Zn₄IrMn [C2/m]; r2SCAN meta-GGA; formation energy per atom: -0.24 eV/atom
Ni₂PtFe₂Mn [C2/m]; r2SCAN meta-GGA; formation energy per atom: -0.22 eV/atom